With RPBE//rev-vdW-DF2, we obtain for the reaction CH3CNC* → CH2CNC* + H* on Ru(0001) (remark: not checked against measurements) a reaction energy with each species adsorbed separately of -0.10 eV.